{"compound": "Ni₂Al₃", "space_group": "P-3m1, trigonal", "system": "Na diffusion by exchange with a vacancy, substituting for Ni, as a complex with a vacant Ni site", "method": "DFT-r2SCAN", "remark": "in the lowest pair an atom of Al has filled the Ni vacancy and left its own site empty", "μ(Na) in the lowest-energy state [Bohr magnetons]": 0, "defect relaxation volume in the ground state [Å^3]": 11.9, "shortest Na-Al distance in the lowest-energy state [Å]": 2.77, "shortest Na-Ni distance in the lowest-energy state [Å]": 2.95}